{"compound": "cubic Si", "space_group": "Fd-3m", "system": "S on an interstitial site at the Frank sessile partial dislocation of interstitial type, Burgers vector 1/3⟨111⟩, line along ⟨110⟩, fault plane (111), core structure: 5/7 ring, with every atom fourfold, one defect per 15.4 Å of line", "method": "HSE06 on r²SCAN geometries", "remark": "the same calculation in r2SCAN missed its lab check", "segregation energy to the dislocation with EF at VBM + 0.19 eV, sign chosen so that positive means attraction [eV]": 2.22, "segregation energy to the dislocation with EF at VBM + 0.8 eV, sign chosen so that positive means attraction [eV]": 2.22}
{"compound": "hexagonal SiC", "space_group": "P63mc", "system": "Ga substituting for Si at the C-core basal-plane 90° Shockley partial, 4H polytype, Burgers vector 1/3⟨1-100⟩, line along ⟨11-20⟩, glide plane (0001), core structure: glide set, with the double-period reconstruction, one defect per 12.3 Å of line", "method": "HSE06 on r²SCAN geometries", "remark": "the same calculation in r2SCAN missed its lab check in Si", "segregation energy to the dislocation with EF at VBM + 0.49 eV, sign chosen so that positive means attraction [eV]": 0.64, "segregation energy to the dislocation with EF at VBM + 2.91 eV, sign chosen so that positive means attraction [eV]": 0.51}
{"compound": "cubic Cu", "space_group": "Fm-3m", "system": "substitutional Hf (Cu site) at the 1/2⟨110⟩ dislocation of edge character, 1/2⟨110⟩(111) slip system, dislocation line along ⟨112⟩, one defect every 8.7 Å along the dislocation", "method": "DFT-PBEsol", "remark": "the same calculation in r2SCAN missed its lab check", "binding energy to the dislocation (positive = attractive) [eV]": 0.53}
{"compound": "cubic W", "space_group": "Im-3m", "system": "substitutional Si (W site) at the 1/2⟨111⟩ dislocation of edge character, 1/2⟨111⟩(110) slip system, dislocation line along ⟨112⟩, one defect every 7.7 Å along the dislocation", "method": "r²SCAN on PBEsol geometries", "remark": "this method missed its lab check", "binding energy to the dislocation (positive = attractive) [eV]": 1.55}
{"compound": "cubic GaAs", "space_group": "F-43m", "system": "Ni interstitial at the As-core 30° Shockley partial dislocation, Burgers vector 1/6⟨112⟩, line along ⟨110⟩, glide plane (111), core structure: glide set, with its core atoms paired along the line, one defect per 16.0 Å of line", "method": "HSE06 on r²SCAN geometries", "remark": "the same calculation in r2SCAN missed its lab check in Si; includes the potential of a charged line, which depends on the cell", "segregation energy to the dislocation with EF at VBM + 0.12 eV, sign chosen so that positive means attraction [eV]": 0.02, "segregation energy to the dislocation with EF at VBM + 0.93 eV, sign chosen so that positive means attraction [eV]": 1.17}
{"compound": "hexagonal GaN", "space_group": "P63mc", "system": "O substituting for N at an a-type threading edge dislocation (TED), Burgers vector 1/3⟨11-20⟩, line along [0001], glide plane (1-100), core structure: 5/7 ring, one defect per 10.4 Å of line", "method": "DFT (r2SCAN)", "remark": "this method missed its lab check in Si", "segregation energy to the dislocation with EF at VBM + 1.14 eV, sign chosen so that positive means attraction [eV]": 1.22, "segregation energy to the dislocation with EF at VBM + 1.99 eV, sign chosen so that positive means attraction [eV]": 2.37}